First-principles data

formula  case  theory  remark  ΔΔE_ads vs. clean surface (positive = weaker binding) [eV]
SiH₃CH₃ adsorbed on the Si-terminated Mo₃Si(110) surface precovered with 8.9 Si atoms/nm²  1.35 nm² cell  RPBE//rev-vdW-DF2  the same calculation in rev-vdW-DF2 missed its lab check on clean surfaces; it binds differently on the clean surface  0.92